Calculated properties

[r2SCAN] AgCr₂F₇ (space group No. 2), (10-1) facet: ΔE_ads(CO) with the XC functional of this run = -1.16 eV, CO bond distance in the adsorbed state = 1.124 Å
[r2SCAN] F₆Mg₂Pd (space group No. 136), (110) facet: ΔE_ads(CO) with the XC functional of this run = -1.03 eV
[r2SCAN] fluorite CdF₂ (space group No. 225), (111) facet: ΔE_ads(CO) with the XC functional of this run = -0.29 eV, CO bond distance in the adsorbed state = 1.123 Å
[r2SCAN] Fe₂O₁₁Pb₈ (space group No. 126), (001) facet: ΔE_ads(CO) with the XC functional of this run = -0.18 eV, ΔE_ads(H₂O) with the XC functional of this run = -0.67 eV, E_ads(CO) − E_ads(H₂O) with this run's functional = 0.49 eV
[r2SCAN] AlF₆Lu (space group No. 148), (01-12) facet: ΔE_ads(CO) with the XC functional of this run = -0.40 eV
[r2SCAN] Mg3Mo2F12 (space group P-421m), (110) surface: ΔE_ads(CO) with the XC functional of this run = -1.66 eV, CO bond distance in the adsorbed state = 1.129 Å
[r2SCAN] fluorite-type F₂Mn, (111) facet: ΔE_ads(CO) with the XC functional of this run = -0.33 eV, CO bond distance in the adsorbed state = 1.123 Å
[r2SCAN] GaLi₂O₈RhTi₂ (space group No. 19), (010) facet: ΔE_ads(CO) with the XC functional of this run = -1.94 eV
[r2SCAN] Cl₄LuNa (space group No. 60), (001) facet: ΔE_ads(CO) with the XC functional of this run = -0.55 eV
[r2SCAN+rVV10] AgMg₃O₁₂P₃Pd (space group No. 15), (110) facet, slab: large: ΔE_ads(CO) with the XC functional of this run = -1.12 eV
[r2SCAN+rVV10] LiSc6RhBr12 (space group R-3), (11-20) surface: ΔE_ads(CO) with the XC functional of this run = -0.64 eV, CO bond distance in the adsorbed state = 1.125 Å